First-principles data

## fluorinated monoclinic HfO2(-111) with a surface F density of 18.3 × 10¹⁴ cm⁻², F atom (bonded to C; F-C 1.35 Å) of intact adsorbed hexafluorobutadiene, coverage 0.76 per nm²
HSE06 ΔSCF on r2SCAN+rVV10 geometries results
remark: its lab check passed, but had no case like this; the surface is metastable, as it has a lower form
E_B(F 1s) (adsorbate-free surface E_vac = 0, calibrated to one experimental line): 693.13 eV

## hydroxylated anatase TiO2(001), with 4.7 terminal OH per nm², F atom (bonded to Mo; F-Mo 1.84 Å; one of 2 alike) of intact adsorbed MoF6, coverage 0.78 per nm²
PBEsol ΔSCF on r2SCAN+rVV10 geometries results
remark: its lab check passed, but had no case like this; the real surface's full reconstruction is left out; at best metastable, as a reacted form is lower; less sure, as electrons probably drifted into a level that the hole pulls down
E_B(F 1s) (adsorbate-free surface E_vac = 0, calibrated to one experimental line): 690.40 eV

## SiO2 on polar GaN surfaces, added F atom (bonded to 1 Si at 1.69 Å and 1 Ga at 2.06 Å with an angle of 120°; 1.0 Å into the amorphous SiO2 from the interface at the Ga face (0001) of GaN) at an O vacancy with added 2 F (charge 0; 0.9 Å into the amorphous SiO2 from the interface at the Ga face (0001) of GaN) in a stack
PBEsol ΔSCF on HSE06 geometries results
remark: atoms' shifts narrowly missed their lab check; one small model of the interface
F 1s line position on the binding-energy scale (GaN VBM at zero, calibrated to one measured line): 685.32 eV

## bare β-Ga2O3(010), F atom (bonded to Ga of the surface) of reacted WF6 (split into F5W (on Ga and O) and F (on Ga)), coverage 0.73 per nm²
HSE06 ΔSCF on r2SCAN+rVV10 geometries results
remark: its lab check passed, but had no case like this; the surface is metastable, as it has a lower form; other products may be lower
E_B(F 1s) (adsorbate-free surface E_vac = 0, calibrated to one experimental line): 689.05 eV

## clean (-111)-oriented monoclinic ZrO2 surface, F atom (in C2F3O2; bonded to C; one of 3 alike) of reacted CF3COOH (split into C2F3O2 (on Zr) and H (on O)), coverage 0.75 per nm²
HSE06 ΔSCF on r2SCAN+rVV10 geometries results
remark: its lab check passed, but had no case like this; other products may be lower
E_B(F 1s) (adsorbate-free surface E_vac = 0, calibrated to one experimental line): 693.08 eV

## bare β-Si3N4(0001), F atom (bonded to Si of the surface; F-surface Si 1.61 Å) of reacted CF4 (split into CF2 (on N) and 2 × F (on Si)), coverage 0.67 per nm²
HSE06 ΔSCF on r2SCAN+rVV10 geometries results
remark: its lab check passed, but had no case like this; the surface is metastable, as it has a lower form; other products may be lower
E_B(F 1s) (adsorbate-free surface E_vac = 0, calibrated to one experimental line): 691.50 eV

## Si-terminated bare CoSi2(111) surface (outermost trilayer Si-Co-Si), F atom (bonded to Mo; 3.0 Å above the adsorbate-free surface's top heavy atom) of intact adsorbed MoF6, coverage 0.91 per nm²
r2SCAN ΔSCF on r2SCAN+rVV10 geometries results
remark: its lab check passed, but had no case like this; partly dissociated, with a bond stretched by over 18%; at best metastable, as a reacted form is lower
BE(F 1s) relative to the Fermi edge with single-line experimental calibration: 683.51 eV